Task: estimate the DFT-PBEsol result for the point defect $\mathrm{In_{Ga}}$ in ordered Ga$_{0.25}$Al$_{0.75}$N (space group P3m1) (1-in-4 replacement).
Answer: substitution energy 1.87 eV

Q: What does DFT-PBEsol give for a slab cut parallel to the (100) plane of NaAlSi (thickness ≈ 8 Å, Sn substituted for the outermost Al)?
A: The mean nearest-neighbour distance is 2.719 angstrom, the height difference Δz between the highest and lowest atoms is 6.753 angstrom and the nearest-neighbor distance between a substituted site and the rest of the film is 2.653 angstrom.

Q: What does DFT-PBE give for ordered K$_{0.5}$Na$_{1.5}$Se (space group P$\bar{4}$m2)?
A: The mean atomic volume is 29.8 Å³ per atom.

Task: estimate the PET-OMAD-S (machine-learned potential) result for SnGeSeTe (space group R3m).
Answer: G$_{Hill}$ 23.82 GPa, modulus of elasticity (Hill average) 59.47 GPa, elastic stiffness constant C$_{11}$ 78.57 GPa, elastic stiffness constant C$_{12}$ 22.04 GPa, elastic stiffness constant C$_{13}$ 26.55 GPa and elastic stiffness constant C$_{33}$ 51.95 GPa

Task: estimate the DFT (r2SCAN) result for Be$_6$P$_2$BiAs (space group Fmm2).
Answer: density of states within about 0.4 eV of the Fermi energy 0.044 states/eV per atom, G$_{Hill}$ 59.98 GPa, modulus of elasticity (Hill average) 144.8 GPa, ω$_{max}$(Γ) of the simulation cell 584.1 1/cm, isotropic Poisson ratio (VRH) 0.207 and longitudinal sound velocity v$_l$ (polycrystalline) 6.080 km s⁻¹

Q: What does DFT (r2SCAN) give for a neutral I vacancy in Cs3RbBr2I2 (space group R-3m) (32-atom cell)?
A: The total magnetization of the cell is 1 Bohr magnetons and the largest atomic spin magnetic moment is 0.018 Bohr magnetons.

Q: What does DFT-PBE give for the neutral point defect $\mathrm{Ga_{P}}$ (site 1 of 2) in ordered GaP$_{0.75}$As$_{0.25}$ (space group Amm2) (supercell of 32 atoms)?
A: The mean outward NN displacement Δr around the defect is 0.066 angstrom and the maximum change in position of a host atom is 0.092 angstrom.

Q: What does HSE06@PBE give for the (11$\bar{2}$0) InAlPAs surface (space group P3m1) (10.3 Å thin film)?
A: The theoretical band gap is 1.71 eV.